Al<sub>4</sub>SnSb<sub>2</sub>Te (I-4), temperature: 300 by r2SCAN+rVV10 => LTC in the direction of easiest heat flow at 300 K from the phonon Boltzmann equation at the r2SCAN level 27.07 W/m-K, isotropic average of the lattice thermal conductivity tensor at 300 K without isotopic disorder (phonon Boltzmann equation, r2SCAN meta-GGA) 27.41 W/m-K, 4-phonon to total scattering rate ratio for heat-carrying modes (phonon BTE, r2SCAN, 300 K) 13.9 %, phonon mean free path at which the normalized cumulative κ<sub>L</sub> reaches 0.5 (BTE with r2SCAN, T = 300 K) 257.7 nm, κ<sub>lat</sub> along the a axis at 300 K from the phonon Boltzmann equation in r2SCAN 27.07 W/m-K, component of the lattice thermal conductivity tensor along b at 300 K (DFT-r2SCAN, BTE) 27.07 W/m-K
ordered Mg0.5Cd0.5Cl2 (P2/m), temperature: 300 by r2SCAN+rVV10 => LTC in the direction of easiest heat flow at 300 K from the phonon Boltzmann equation at the r2SCAN level 4.43 W/m-K, isotropic average of the lattice thermal conductivity tensor at 300 K without isotopic disorder (phonon Boltzmann equation, r2SCAN meta-GGA) 2.91 W/m-K, 4-phonon to total scattering rate ratio for heat-carrying modes (phonon BTE, r2SCAN, 300 K) 10.0 %, phonon mean free path at which the normalized cumulative κ<sub>L</sub> reaches 0.5 (BTE with r2SCAN, T = 300 K) 22.6 nm, κ<sub>lat</sub> along the a axis at 300 K from the phonon Boltzmann equation in r2SCAN 3.28 W/m-K, component of the lattice thermal conductivity tensor along b at 300 K (DFT-r2SCAN, BTE) 4.43 W/m-K
KLa<sub>2</sub>Ga<sub>3</sub>Ge<sub>5</sub>As<sub>4</sub>O<sub>2</sub> (P2/m) by DFT (r2SCAN) => LTC in the direction of easiest heat flow at 300 K from the phonon Boltzmann equation at the r2SCAN level 8.85 W/m-K
In<sub>3</sub>AlAs<sub>4</sub> (P-43m), temperature: 300 by r2SCAN+rVV10 => LTC in the direction of easiest heat flow at 300 K from the phonon Boltzmann equation at the r2SCAN level 16.81 W/m-K, isotropic average of the lattice thermal conductivity tensor at 300 K without isotopic disorder (phonon Boltzmann equation, r2SCAN meta-GGA) 16.83 W/m-K, 4-phonon to total scattering rate ratio for heat-carrying modes (phonon BTE, r2SCAN, 300 K) 15.0 %, phonon mean free path at which the normalized cumulative κ<sub>L</sub> reaches 0.5 (BTE with r2SCAN, T = 300 K) 263.9 nm, κ<sub>lat</sub> along the a axis at 300 K from the phonon Boltzmann equation in r2SCAN 16.81 W/m-K, component of the lattice thermal conductivity tensor along b at 300 K (DFT-r2SCAN, BTE) 16.81 W/m-K
MgZn2S3 (I-4m2), temperature: 300 by r2SCAN+rVV10 => LTC in the direction of easiest heat flow at 300 K from the phonon Boltzmann equation at the r2SCAN level 18.78 W/m-K, isotropic average of the lattice thermal conductivity tensor at 300 K without isotopic disorder (phonon Boltzmann equation, r2SCAN meta-GGA) 17.51 W/m-K, 4-phonon to total scattering rate ratio for heat-carrying modes (phonon BTE, r2SCAN, 300 K) 10.2 %, phonon mean free path at which the normalized cumulative κ<sub>L</sub> reaches 0.5 (BTE with r2SCAN, T = 300 K) 217.4 nm, κ<sub>lat</sub> along the a axis at 300 K from the phonon Boltzmann equation in r2SCAN 18.78 W/m-K, component of the lattice thermal conductivity tensor along b at 300 K (DFT-r2SCAN, BTE) 18.78 W/m-K
Al2VS4 (P-3m1), temperature: 300 by r2SCAN+rVV10 (remark: without scattering by spins) => LTC in the direction of easiest heat flow at 300 K from the phonon Boltzmann equation at the r2SCAN level 32.25 W/m-K, isotropic average of the lattice thermal conductivity tensor at 300 K without isotopic disorder (phonon Boltzmann equation, r2SCAN meta-GGA) 22.50 W/m-K, κ<sub>lat</sub> along the a axis at 300 K from the phonon Boltzmann equation in r2SCAN 32.25 W/m-K, component of the lattice thermal conductivity tensor along b at 300 K (DFT-r2SCAN, BTE) 32.25 W/m-K, lattice thermal conductivity along the c axis at 300 K (BTE, r2SCAN) 2.39 W/m-K
CdSb<sub>2</sub> (I4<sub>1</sub>22), temperature: 300 by r2SCAN+rVV10 => LTC in the direction of easiest heat flow at 300 K from the phonon Boltzmann equation at the r2SCAN level 2.52 W/m-K, isotropic average of the lattice thermal conductivity tensor at 300 K without isotopic disorder (phonon Boltzmann equation, r2SCAN meta-GGA) 1.73 W/m-K, 4-phonon to total scattering rate ratio for heat-carrying modes (phonon BTE, r2SCAN, 300 K) 14.6 %, phonon mean free path at which the normalized cumulative κ<sub>L</sub> reaches 0.5 (BTE with r2SCAN, T = 300 K) 41.8 nm, κ<sub>lat</sub> along the a axis at 300 K from the phonon Boltzmann equation in r2SCAN 1.33 W/m-K, component of the lattice thermal conductivity tensor along b at 300 K (DFT-r2SCAN, BTE) 1.33 W/m-K
Co2Al4O9 (P-3c1), temperature: 300 by DFT (r2SCAN) => LTC in the direction of easiest heat flow at 300 K from the phonon Boltzmann equation at the r2SCAN level 38.27 W/m-K, isotropic average of the lattice thermal conductivity tensor at 300 K without isotopic disorder (phonon Boltzmann equation, r2SCAN meta-GGA) 36.89 W/m-K, 4-phonon to total scattering rate ratio for heat-carrying modes (phonon BTE, r2SCAN, 300 K) 1.6 %, phonon mean free path at which the normalized cumulative κ<sub>L</sub> reaches 0.5 (BTE with r2SCAN, T = 300 K) 86.1 nm, κ<sub>lat</sub> along the a axis at 300 K from the phonon Boltzmann equation in r2SCAN 35.65 W/m-K, component of the lattice thermal conductivity tensor along b at 300 K (DFT-r2SCAN, BTE) 35.65 W/m-K
InSiS<sub>3</sub> (P-31m) by r2SCAN+rVV10 => LTC in the direction of easiest heat flow at 300 K from the phonon Boltzmann equation at the r2SCAN level 6.88 W/m-K
TlCuHfSe<sub>3</sub> (Cmcm), temperature: 300 by r2SCAN+rVV10 => LTC in the direction of easiest heat flow at 300 K from the phonon Boltzmann equation at the r2SCAN level 1.82 W/m-K, isotropic average of the lattice thermal conductivity tensor at 300 K without isotopic disorder (phonon Boltzmann equation, r2SCAN meta-GGA) 1.21 W/m-K, 4-phonon to total scattering rate ratio for heat-carrying modes (phonon BTE, r2SCAN, 300 K) 17.6 %, phonon mean free path at which the normalized cumulative κ<sub>L</sub> reaches 0.5 (BTE with r2SCAN, T = 300 K) 6.0 nm, κ<sub>lat</sub> along the a axis at 300 K from the phonon Boltzmann equation in r2SCAN 1.82 W/m-K, component of the lattice thermal conductivity tensor along b at 300 K (DFT-r2SCAN, BTE) 0.53 W/m-K
CdIn2SnP4 (P-42m), temperature: 300 by r2SCAN+rVV10 => LTC in the direction of easiest heat flow at 300 K from the phonon Boltzmann equation at the r2SCAN level 26.98 W/m-K, isotropic average of the lattice thermal conductivity tensor at 300 K without isotopic disorder (phonon Boltzmann equation, r2SCAN meta-GGA) 27.11 W/m-K, 4-phonon to total scattering rate ratio for heat-carrying modes (phonon BTE, r2SCAN, 300 K) 24.8 %, phonon mean free path at which the normalized cumulative κ<sub>L</sub> reaches 0.5 (BTE with r2SCAN, T = 300 K) 315.5 nm, κ<sub>lat</sub> along the a axis at 300 K from the phonon Boltzmann equation in r2SCAN 25.18 W/m-K, component of the lattice thermal conductivity tensor along b at 300 K (DFT-r2SCAN, BTE) 25.18 W/m-K
Cu3Mg2SbO6 (R-3c) by DFT (r2SCAN) => LTC in the direction of easiest heat flow at 300 K from the phonon Boltzmann equation at the r2SCAN level 17.67 W/m-K, phonon thermal conductivity divided by linear expansion coefficient at 300 K from r2SCAN 2.22 MW/m